Calculated properties

Crystal & Symmetry & Theory & Result \\
\hline
rock salt ScN & - & r2SCAN + spin-orbit coupling & valence-band spin-orbit splitting Δ_SO 0.030 eV; spin splitting ΔE_VB 0.00 meV; k-linear spin-splitting coefficient of the valence band 0.00 eV Å; energy separation of the spin-split conduction bands 0.00 meV; k-linear conduction-band spin-splitting coefficient 0.00 eV Å \\
TiNi4Ga3 & P4/mmm & r2SCAN & worst-axis resistivity scaling figure of merit ρ_0 × λ 10.1 ×10⁻¹⁶ Ω m² \\